First-principles data

The reaction Zr(tfac)* + F* + Htfac(g) → Zr(tfac)2* + HF(g) (tfac = trifluoroacetylacetonate) at a top Zr atom (originally bonded to 6 F; already out on the surface, 6.4 Å from its lattice site) on fluorinated ($\bar{1}$11) surface of monoclinic ZrO$_2$ with 18.0 F atoms per nm² (rebuilt surface structure, A$_{cell}$ = 1.33 nm²) was studied in HSE06-D3(BJ)//r²SCAN+rVV10 (remark: not checked against measurements; crowded by its periodic images; the surface has many rebuilt forms, and lower ones may exist; the surface is metastable, as it has a lower form), where its reaction energy of the ligand's uptake equals -0.59 eV.

The reaction Zr(N2H4)* + N2H4(g) → Zr(N2H4)2* at a top Zr atom (originally bonded to 6 F) on ZrF$_4$ (β polymorph), (100) surface (1.54 nm² surface cell) was studied in r²SCAN+rVV10 (remark: not checked against measurements; a state may be metastable), where its reaction energy of the ligand's uptake equals -1.18 eV.

Within RPBE//r²SCAN+rVV10, the reaction Ga(OCH3)2* + F* + Si(CH3)3(OCH3)(g) → Ga(OCH3)3* + SiF(CH3)3(g) at the added Ga atom (originally bonded to 6 F) on GaF3(01-12) with one added GaF3 unit (2.01 nm² cell) (remark: not checked against measurements) is found to have a reaction energy of the ligand's uptake of -0.40 eV.

Within r²SCAN+rVV10, the reaction Mg* + F* + Zn(C2H5)2(g) → Mg(C2H5)* + ZnF(C2H5)(g) at a top Mg atom (originally bonded to 5 F) on MgF2(110) (1.58 nm² cell) (remark: not checked against measurements) is found to have a reaction energy of the ligand's uptake of 2.31 eV.